Computed values

DFT (PBEsol) predicts that B3 aluminum phosphide (-0.8% uniaxial strain along [110]) has a lowest optical phonon at the zone centre (negative if imaginary) of 435.7 cm⁻¹, a mean electronic relative permittivity of 8.332 and a long-wavelength refractive index (mean over directions) of 2.886. When unstrained AlP (F-43m) is measured, the electronic permittivity is 7.54. When unstrained AlP (zincblende, F-43m) is measured, the refractive index is 3 (298 K).

DFT (PBE) gives ZnMg6O7 (space group No. 166) (-0.8% uniaxial strain along [0001]) a lattice constant a of 3.018 Å, a lattice constant c of 51.22 Å, a density of 3.986 g/cm³, a mean distance to the nearest neighbour of 2.122 Å, a shortest distance from Mg to its first shell of neighbours of 2.107 Å and a longest distance from Mg to its first shell of neighbours of 2.125 Å.

PET-OMAD-S+D3(BJ) (machine-learned potential) predicts that Mo2WSi6 (space group No. 21) (-2.4% uniaxial strain along [001]) has a volume of 13 Å³/atom.

DFT (PBE) predicts that Cd2AsI (space group R-3m) has an energy of formation of -0.2 eV/atom.

GLLB-SC predicts that Ga2InP3 (space group No. 156) (+1% biaxial strain in the (0001) plane) has a mean electron mass of 0.12 m_e.

DFT (PBEsol) gives SnGeSi2O8 (space group No. 71) (+1.5% shear strain between [001] and [100]) a static permittivity of 14.

DFT (PBEsol) predicts that rutile hafnia (+1% uniaxial strain along [110]) has a lattice constant a of 4.856 Å, a lattice constant c of 3.199 Å, a density of 9.267 g/cm³, a mean distance to the nearest neighbour of 2.086 Å, a shortest distance from Hf to its first shell of neighbours of 2.082 Å and a longest distance from Hf to its first shell of neighbours of 2.102 Å. Experiment gives unstrained HfO2 (phase not stated) a density of 10.108 g/cm³ (X-ray diffraction).

DFT (PBEsol) predicts that In4AuCo7 (space group No. 187) (at 8 GPa) has a volume of 14 Å³/atom.